## a-InGaZnO4 (cooling rate 270 K/ps), O atom (bonded to 1 In and 3 Zn at 1.89 to 2.14 Å), defect-free, quenched sample 4
r2SCAN with semicore states results
remark: such values missed their lab check; a learned potential made the glass; the sign means little, as η is near 1
C_Q (e²qQ/h) of ¹⁷O: -1.37 MHz

## In-Ga-Zn oxide (amorphous, 1:1:2 metal atomic ratio), O atom (bonded to 2 In and 2 Zn at 1.91 to 2.27 Å), defect-free, quenched sample 2
r2SCAN with semicore states results
remark: such values missed their lab check; a learned potential made the glass
C_Q (e²qQ/h) of ¹⁷O: 2.19 MHz

## In-Ga-Zn oxide (amorphous, 1:3:6 metal atomic ratio), O atom (bonded to 2 Ga and 1 Zn; 3.01 Å from the defect) at an O vacancy (charge +2; the missing O was bonded to 1 In, 2 Ga and 1 Zn; nearest metals Zn at 2.3 Å, In at 2.6 Å, Ga at 2.8 Å, Ga at 2.9 Å and Ga at 3.1 Å)
HSE06 on r2SCAN geometries results
remark: such values missed their lab check; a learned potential made the glass
C_Q (e²qQ/h) of ¹⁷O: 5.51 MHz

## In-Ga-Zn oxide (amorphous, 2:2:1 metal atomic ratio), O atom (bonded to 2 In and 1 Ga at 1.86 to 2.12 Å), defect-free, quenched sample 1
r²SCAN results
remark: such values missed their lab check; a learned potential made the glass
C_Q (e²qQ/h) of ¹⁷O: 5.52 MHz
quadrupole asymmetry parameter η: 0.25

## amorphous Ga-Zn-O with Ga:Zn = 1:1, O atom (bonded to 4 Ga; 3.07 Å from the defect) at an O vacancy (charge 0; the missing O was bonded to 1 Ga and 2 Zn; nearest metals Ga at 1.4 Å, Zn at 1.6 Å, Zn at 2.2 Å, Ga at 3.1 Å and Ga at 3.5 Å)
HSE06 on r2SCAN geometries results
remark: such values missed their lab check; a learned potential made the glass
C_Q (e²qQ/h) of ¹⁷O: 3.11 MHz

## amorphous In-Ga-Zn oxide (In:Ga:Zn = 3:1:2), O atom (bonded to 1 In and 2 Zn at 1.87 to 2.07 Å), defect-free, quenched sample 5
LAK on r2SCAN geometries results
remark: such values missed their lab check; a learned potential made the glass
C_Q (e²qQ/h) of ¹⁷O: 4.48 MHz

## In-Ga-Zn oxide (amorphous, 4:1:1 metal atomic ratio), O atom (bonded to 3 In; 3.89 Å from the defect) at interstitial H (charge -1; as a hydroxyl; nearest metals Zn at 2.3 Å, In at 2.5 Å, In at 2.6 Å, In at 2.6 Å and In at 2.8 Å)
LAK on r2SCAN geometries results
remark: such values missed their lab check; a learned potential made the glass; it may ionize in a larger cell; metals trap two of the electrons, and in HSE06 such forms are almost never as stable as charge +1
C_Q (e²qQ/h) of ¹⁷O: -1.41 MHz

## In-Ga-Zn oxide (amorphous, 1:1:4 metal atomic ratio), O atom (bonded to 2 In and 1 Ga; 3.45 Å from the defect) at interstitial H (charge +1; as a hydroxyl; nearest metals Zn at 2.3 Å, Zn at 2.5 Å, Zn at 2.5 Å, In at 2.6 Å and Ga at 2.7 Å)
r²SCAN results
remark: such values missed their lab check; a learned potential made the glass
C_Q (e²qQ/h) of ¹⁷O: 4.46 MHz
quadrupole asymmetry parameter η: 0.32

## amorphous In-Ga-Zn oxide (In:Ga:Zn = 1:3:2), O atom (bonded to 2 Ga and 1 Zn at 1.83 to 1.98 Å), defect-free, quenched sample 1
r²SCAN results
remark: such values missed their lab check; a learned potential made the glass
C_Q (e²qQ/h) of ¹⁷O: 5.51 MHz
quadrupole asymmetry parameter η: 0.45

## amorphous In-Ga-O with In:Ga = 1:5, O atom (bonded to 2 In and 1 Ga; 3.06 Å from the defect) at interstitial H (charge -1; as a hydroxyl; nearest metals Ga at 2.5 Å, In at 2.5 Å, Ga at 2.5 Å, Ga at 2.8 Å and In at 2.9 Å)
HSE06 on r2SCAN geometries results
remark: such values missed their lab check; a learned potential made the glass; metals trap two of the electrons, and in HSE06 such forms are almost never as stable as charge +1
C_Q (e²qQ/h) of ¹⁷O: 6.09 MHz

## amorphous In-Ga-O with In:Ga = 3:1, O atom (bonded to 3 In at 2.03 to 2.07 Å), defect-free, quenched sample 3
r2SCAN with semicore states results
remark: such values missed their lab check; a learned potential made the glass
C_Q (e²qQ/h) of ¹⁷O: 5.70 MHz

## amorphous In-Zn-O with In:Zn = 1:3, O atom (bonded to 1 In and 3 Zn; 2.96 Å from the defect) at an O vacancy (charge +2; the missing O was bonded to 1 In and 3 Zn; nearest metals Zn at 1.7 Å, In at 2.0 Å, Zn at 2.6 Å, Zn at 3.1 Å and Zn at 3.2 Å)
LAK on r2SCAN geometries results
remark: such values missed their lab check; a learned potential made the glass
C_Q (e²qQ/h) of ¹⁷O: 2.84 MHz

## amorphous In-Ga-Zn oxide (In:Ga:Zn = 5:1:3), O atom (bonded to 3 In and 1 Zn; 2.65 Å from the defect) at an O vacancy holding two H (charge 0; as two H on metals; the missing O was bonded to 3 In and 1 Ga; nearest metals Ga at 1.9 Å, In at 2.3 Å, In at 2.3 Å, In at 2.4 Å and In at 3.5 Å)
r²SCAN results
remark: such values missed their lab check; a learned potential made the glass; the sign means little, as η is near 1
C_Q (e²qQ/h) of ¹⁷O: 2.37 MHz
quadrupole asymmetry parameter η: 0.97

## amorphous In-Ga-O with In:Ga = 1:1, O atom (bonded to 2 In and 2 Ga; 2.80 Å from the defect) at interstitial H (charge -1; as H on metal; nearest metals Ga at 1.6 Å, Ga at 2.0 Å, Ga at 2.8 Å, In at 3.2 Å and In at 3.2 Å)
LAK on r2SCAN geometries results
remark: such values missed their lab check; a learned potential made the glass; usually not the lowest form at this charge
C_Q (e²qQ/h) of ¹⁷O: 3.04 MHz

## In-Ga-Zn oxide (amorphous, 2:3:1 metal atomic ratio), O atom (bonded to 2 Ga and 1 Zn; 1.96 Å from the defect) at interstitial H (charge +1; as a hydroxyl; nearest metals Ga at 2.4 Å, Ga at 2.7 Å, In at 2.7 Å, Zn at 2.8 Å and Ga at 2.9 Å)
HSE06 on r2SCAN geometries results
remark: such values missed their lab check; a learned potential made the glass
C_Q (e²qQ/h) of ¹⁷O: 4.61 MHz

## In-Ga-Zn oxide (amorphous, 4:2:3 metal atomic ratio), O atom (bonded to 4 In; to 3 In without the defect; 2.76 Å from the defect) at interstitial H (charge -1; as H on metal; nearest metals In at 1.8 Å, Zn at 2.3 Å, In at 2.8 Å, Zn at 3.0 Å and Zn at 3.1 Å)
r²SCAN results
remark: such values missed their lab check; a learned potential made the glass; usually not the lowest form at this charge; the sign means little, as η is near 1
C_Q (e²qQ/h) of ¹⁷O: 1.07 MHz
quadrupole asymmetry parameter η: 0.99